DFT results

| crystal | system | functional | remark | Ea(vacancy hop) − Ea(Nb self-hop), from barrier difference minus vacancy binding [eV] |
|---|---|---|---|---|
| Cu on Nb's site in amorphous NbN | mean over sites | RPBE on r²SCAN geometries | not checked against measurements; a learned potential made the glass; some hops differ from the host atom's; some hops end in hardly any well; only 2 sites gave a value; sites were chosen for an easy hop of the host's atom | -2.09 |